{"formula": "Na2LiSbS4", "sg": "I-4", "case": "I-4 order with 100% unlike pairs", "xc": "HSE", "calculated band gap [eV]": 3.29}
{"formula": "tetragonal Ge2SiN4", "sg": "I-42d, no. 122", "case": "ε_[001] = -1%, uniaxial", "xc": "HSE", "calculated band gap [eV]": 4.34}